Simulation summary

When Sr<sub>2</sub>GaAsTe<sub>5</sub> (Cmc2<sub>1</sub>, no. 36) is calculated with r2SCAN+rVV10, the hydrostatic pressure coefficient of the energy gap is 20.4 meV/GPa, the calculated band gap volume deformation potential is -0.77 eV, the calculated direct band gap deformation potential ∂E<sub>g</sub>,dir/∂ln V is -0.66 eV and the bulk modulus is 37.6 GPa.
We ran r²SCAN on MoMn<sub>4</sub>Zn (F-43m, no. 216) and found that its nearest-neighbour Mn–Mn distance is 2.37 Å, its Mn–Zn nearest-neighbor distance is 2.80 Å and its Mo–Mn nearest-neighbor distance is 2.81 Å.